DFT results

SevenNet-l3i5 (machine-learned potential) run on trigonal VS2 (vanadium disulfide) [P-3m1] (remark: doubtful: it includes the strain energy of another functional's geometry) finished: enthalpy of formation = -0.82 eV atom⁻¹
DFT (PBE) run on CrFeO3 [R-3], Co substituting for Fe, 1 in 8 finished: energy of substitution = 0.84 eV
DFT (PBEsol) run on monoclinic RuIr6 (1 0 0) surface [C2/m], slab thickness = 12.7 Å finished: surface energy per unit area = 3.60 J/m²
DFT (PBEsol) run on trigonal In2GaTe2Se (11-20) surface [P3m1], slab thickness = 4.2 Å finished: DOS within ~0.2 eV of EF = 0.299 states/eV per atom
PBE+D3(BJ) run on 3R-tungsten disulfide, free-standing 2D crystal, 4-layer (remark: doubtful) finished: electron affinity = 3.86 eV
SevenNet-0 (machine-learned potential) run on trigonal Ga5Al3N3Sb3As2 [P3m1] finished: enthalpy of formation = -0.11 eV atom⁻¹
PBE+D3(BJ) run on monoclinic Ge4SnSiN8 [Pm] (remark: doubtful: it includes the strain energy of another functional's geometry) finished: enthalpy of formation = -0.17 eV atom⁻¹
DFT (PBEsol) run on tetragonal TaVSe8 [P422] finished: magnetic moment = 0.04 μ_B/atom